Calculated properties

CCSD(T)//ωB97X-D3(BJ) run on TeH + CF3 dissociation channel of the isolated TeH(CF3) molecule (remark: not checked against measurements) finished: bond dissociation energy at 0 K = 2.15 eV
B2GP-PLYP-D3(BJ)//ωB97X-D3(BJ) run on IrBr(CO) + CO dissociation channel of the isolated IrBr(CO)2 molecule (remark: not checked against measurements; includes a large, rough spin-orbit shift) finished: bond dissociation energy at 0 K = 2.83 eV
B2GP-PLYP-D3(BJ)//ωB97X-D3(BJ) run on the gas-phase dissociation MoCl5(NHtBu) → MoCl5 + NHtBu (remark: not checked against measurements; the neutral has a lower form) finished: bond dissociation energy at 0 K = 1.92 eV
B2GP-PLYP-D3(BJ)//ωB97X-D3(BJ) run on Ru(CO)4 + H channel of gas-phase RuH(CO)4 dissociation (remark: not checked against measurements) finished: bond dissociation energy at 0 K = 2.12 eV
B2GP-PLYP-D3(BJ)//ωB97X-D3(BJ) run on WI + I channel of gas-phase WI2 dissociation (remark: not checked against measurements) finished: bond dissociation energy at 0 K = 3.35 eV
PBE0-D3(BJ)//ωB97X-D3(BJ) run on gas-phase atomization of AlCl to Al + Cl (remark: not checked against measurements) finished: bond dissociation energy at 0 K = 5.10 eV
r²SCAN-D4//ωB97X-D3(BJ) run on the gas-phase dissociation Mo(acac)2 → Mo(acac) + acac, acac: acetylacetonato (remark: not checked against measurements; a ground state's spin is unsure) finished: bond dissociation energy at 0 K = 5.43 eV
ωB97M-V//ωB97X-D3(BJ) run on Al(CF3) + CF3 dissociation channel of the isolated Al(CF3)2 molecule (remark: not checked against measurements) finished: bond dissociation energy at 0 K = 1.53 eV
B2GP-PLYP-D3(BJ)//ωB97X-D3(BJ) run on HfCl3 + NC4H8 dissociation channel of the isolated HfCl3(NC4H8) molecule, ligand: pyrrolidino (remark: not checked against measurements) finished: bond dissociation energy at 0 K = 4.34 eV
B2GP-PLYP-D3(BJ)//ωB97X-D3(BJ) run on CCl2I + F channel of gas-phase CFCl2I dissociation (remark: not checked against measurements) finished: bond dissociation energy at 0 K = 4.30 eV
CCSD(T)//ωB97X-D3(BJ) run on SbO2 + Br channel of gas-phase SbO2Br dissociation (remark: not checked against measurements) finished: bond dissociation energy at 0 K = 2.16 eV
CCSD(T)//ωB97X-D3(BJ) run on WO + F channel of gas-phase WOF dissociation (remark: not checked against measurements; a ground state's spin is unsure) finished: bond dissociation energy at 0 K = 5.73 eV